First-principles data

Within ωB97M-V//r2SCAN+rVV10, the reaction [C4H10O3Si]H* + HfCl4 → [C4H10O3Si]HfCl3* + HCl at a full inhibitor layer of butyltrihydroxysilane (bound by Si(nBu)(OH)3 + OH* → SiC4H11O3* + H2O; 4.2 per nm²), less one molecule per cell, on a-HfO2 (6.7 OH/nm²) (cell footprint 1.19 nm²) (remark: not checked against measurements; an unconfirmed saddle; one patch of a glass that a learned potential made; the reference layer relaxed to a lower form) is found to have an apparent activation energy relative to the separated reactants of -0.29 eV and a surface reaction barrier starting from the adsorbed state of 1.48 eV.